r2SCAN predicts that the (101) surface plane of Rb₂TeBr₆ (I4/m, No. 87) (12.4 Å film) has a CBM depth below vacuum of 3.9 eV.